Calculated properties

Calculations on the cyclic adsorbate cyclo[CH2CHCHCHCHCH] on an Ir(100) slab with rev-vdW-DF2 (remark: this method missed its lab check) yield a formation energy relative to CH4(g) and H2(g) of 3.28 eV.